Simulation summary

Formula & Symmetry & Theory & Result \\
\hline
PdZn2O4 & Imma & hybrid DFT (HSE06) & calculated band gap 1.5 eV \\
Y8Sb4AsSe3 & R-3m & r²SCAN+rVV10 & bulk modulus 74 GPa \\
PdIrV2 & P4/mmm & r²SCAN + spin-orbit coupling & magnetic anisotropy constant 0.79 MJ/m³; magnetic anisotropy energy 0.14 meV per magnetic atom \\
Mg5CrSe6 & C2/m & DFT (r2SCAN) & Curie Weiss temperature -0.097 K \\
YbKP2O7 & P2_1/c & DFT (r2SCAN) & electrons per atom (filled shells, P 3p) 1.1; band centre from the valence band top (filled shells, P 3p) -5.44 eV; electrons per atom (filled shells, O 2p) 5.0; band centre from the valence band top (filled shells, O 2p) -3.04 eV \\
Heusler GaMnIr2 & - & DFT (r2SCAN) & formation energy -0.5 eV/atom \\
Co2CrMo & Fm-3m & r²SCAN + spin-orbit coupling & spin magnetisation 1.37 T \\
CuSm2FrS4 & Cmcm & r²SCAN+rVV10 & mean electron effective mass 0.61 m_e \\
SrSiAs2O8 & C2/m & DFT (r2SCAN) & mean Bader basin volume (Sr) 17.6 Å³; mean Bader basin volume (Si) 2.5 Å³; mean Bader basin volume (As) 7.5 Å³; mean Bader basin volume (O) 14.3 Å³ \\
TiHfCAs & P-6m2 & DFT (r2SCAN) & reflectance (450 nm) 42 %; reflectance (550 nm) 41 %; reflectance (633 nm) 42 %; reflectance (650 nm) 43 % \\
La6As5Se & C2/m & r²SCAN+rVV10 & calculated band gap 0.0 eV \\
Al7Au3Sc & R-3c & DFT (r2SCAN) & field gradient Vzz (Sc) 0.87 ×10²¹ V/m²; field gradient's asymmetry (Sc) 0.00; quadrupole coupling size (Sc) 4.65 MHz; highest NQR line (Sc) 0.997 MHz \\
Mg5Zn3 & Cmmm & DFT (r2SCAN) & reflectance (450 nm) 86 %; reflectance (550 nm) 85 %; reflectance (633 nm) 85 %; reflectance (650 nm) 85 % \\
manganese gallium oxide (MnGa2O4) & C2/m & r²SCAN+U shifted to the HSE06 gap & refractive index at 589 nm (at 57° from a) 1.94; refractive index at 589 nm (at 32° from c) 1.95; refractive index at 589 nm (along b) 1.97 \\
K3PO3Se & P21/m & r²SCAN + spin-orbit coupling & valence spin splitting 0.00 meV; valence spin splitting coefficient α 0.00 eV Å; conduction spin splitting 0.00 meV; conduction spin splitting coefficient α 0.00 eV Å \\
TiPd2Zn & I4/mmm & DFT (r2SCAN) & states at the Fermi level per eV per atom of its element (Ti 3d) 0.84; states at the Fermi level per eV per atom of its element (Pd 4d) 0.11; states at the Fermi level per eV per atom of its element (Zn 3d) 0.004 \\